Simulation summary

DFT-PBEsol gives C3Ta2 [Pnma, #62] (constrained to the Ta2N3 lattice) a N(E) within ~0.4 eV of EF of 0.392 states/eV per atom.